First-principles data

At the HSE06 level, Ti2Cu3Ga (P4/mmm) (on the lattice of Ti2Ru3Ga) shows a spin polarization near the Fermi level of 21.84 % and a largest on-site spin moment of 0.711 μB.
According to r2SCAN, hexagonal C4 Ti1 W3 (P-6m2) has a spin polarization near the Fermi level of 34.97 %.